Calculated properties

LAK on r²SCAN geometries predicts that an O atom (bonded to 2 In and 1 Ga; to 3 In and 1 Ga without the defect; 3.34 Å from the defect) at an O vacancy (charge +2; the missing O was bonded to 2 In and 1 Ga; nearest metals Ga at 1.9 Å, In at 2.2 Å, In at 2.2 Å, In at 3.4 Å and In at 3.8 Å) in In-Ga-Zn oxide (amorphous, 3:1:1 metal atomic ratio) (remark: such values missed their lab check; a learned potential made the glass; includes a lasting rearrangement of the glass) has a ¹⁷O C_Q of -2.49 MHz. r²SCAN+rVV10 gives Mg:ZrO2 in the antipolar Pbca phase, 3.12 cation% Mg, with compensating V_O on 1.56% of O sites (film constrained in plane to the (001) net of the polar phase, biaxially strained by +3%, own lowest-energy orientation, alloy modeled by one Zr31MgO63 SQS) (remark: not checked against measurements) an energy relative to the polar orthorhombic Pca2_1 film of -23.5 meV per formula unit. DFT (r2SCAN) gives Ca interstitial migration in wurtzite aluminium nitride (space group P63mc, No. 186) (path: the lowest for long-range travel within one plane, charge +2) (remark: not checked against measurements) a lowest principal value of the elastic dipole difference, saddle point minus orientation-averaged ground state (positive = expansive) of -6.9 eV, an intermediate principal value of the saddle-point elastic dipole tensor relative to the orientation-averaged ground state (positive = expansive) of -6.4 eV and a maximum eigenvalue of the elastic dipole difference P_saddle − ⟨Pgs⟩, with ⟨ ⟩ the average over orientations (positive = expansive) of 7.6 eV. RPBE predicts that the clean Ta-terminated θ-TaN(0001) surface with an adsorbed Ni_5 cluster (lowest-energy structure found, unreacted with the surface) (remark: the same calculation in r2SCAN+rVV10 missed its lab check) has an energy per atom to break the cluster up completely into isolated adatoms on the surface of 0.01 eV, an E_(N−1) + E1 − EN (adsorbed clusters and isolated adatom) of 0.14 eV, a per-atom energy with the bulk metal as zero of -0.44 eV, an energy released per atom on forming the adsorbed cluster from free gas-phase atoms (positive if exothermic) of 4.57 eV and an energy to split into supported clusters of 3 and 2 atoms of 0.13 eV.